We ran DFT-r2SCAN on the recoil ejection of SiH from the surface of initially bare Si(111), with adatoms and rest atoms (2×2), then modified (added H: 1.3 per nm²) (whole SiH group kicked along the outward surface normal, 3 Si–Si bonds to the surface, group's Si atom 1.49 Å below the topmost atom, 1.54 nm² cell, 0 K) and found that its average Si–Si bond distance to the substrate before the kick is 2.33 angstrom, its initial Si-H bond length within the group is 1.49 angstrom and its group Bader charge q_Bader before recoil is 0.22 e. We ran DFT-r2SCAN on the recoil ejection of Si from the surface of bare CoSi2(111), ending in a Si-Co-Si trilayer (kick along the outward normal to the Si atom, which has 3 Si-Si and 3 Si-Co bonds to the surface and is outermost, 1.10 nm² cell at 0 K) and found that its average Si–Si bond distance to the substrate before the kick is 2.60 angstrom, its mean length of its Si–Co bonds with the surface prior to the kick is 2.27 angstrom, its atoms-in-molecules (AIM) charge on the kicked Si before the impulse is 0.46 e, its mean Bader charge on the bonded Co neighbors before the kick is -1.13 e and its mean Bader charge on the bonded Si neighbors before the kick is 0.62 e.